DFT results

1. PdZrMoSe6 [Cm], neutral selenium vacancy (VSe) (site 1 of 6), supercell of 27 atoms: OFR2 D(E) averaged from about 0.4 eV below to about 0.4 eV above EF 0.311 states/eV per atom
2. MnAl3(100) surface [P4_2/mnm], thickness t = 6.2 Å: r2SCAN γ_surf 1.57 J/m^2
3. PbAl2TiO6 [C2/c]: PBEsol CBM effective mass 1.84 mₑ
4. InGaSSe [Pmn21], (100) surface, 5.8 Å film: LDA CBM depth below vacuum 4.85 eV
5. NiSi2 [Fm-3m], (311) surface, 4.9 Å film: optPBE-vdW calculated bandgap 0.00 eV
6. TaW5Pt2 [P-4m2]: PET-OMAD-S (machine-learned potential) S-wave velocity of the polycrystalline material 2.183 km/s, θD from elastic constants 291.8 K
7. RhCu(101) surface [I4_1/amd], thickness t = 9.9 Å: HSE06 D(E) averaged from about 0.2 eV below to about 0.2 eV above EF 0.613 states/eV per atom
8. Sc2Pt2Ga(100) surface [Immm], thickness t = 4.2 Å: optB88-vdW calculated bandgap 0.00 eV
9. CsNiI3(10-10) surface [P6_3/mmc], thickness t = 6.8 Å: r2SCAN (remark: not the ground state) γ_surf 0.09 J/m^2
10. SrCuNiF6 [C2], neutral copper self-interstitial (Cu_i), 27 atoms per supercell, pure elements as reference: r²SCAN+rVV10 E_form 1.69 eV
11. NiAuAgIn2 [P3m1], neutral B interstitial, 30-atom cell, from the pure elements: HSE06 (remark: doubtful: it includes the strain energy of another functional's geometry) E_form 0.56 eV
12. Y2HfP3 [I4/mmm], (110) surface, 13.6 Å film: HSE06 calculated bandgap 0.00 eV